DFT results

[PBEsol] In2GaBAlSb5 in C2: mixing energy relative to In2Ga2AlSb5 and In2B2AlSb5 in the C2221 structure = -9.496 meV/atom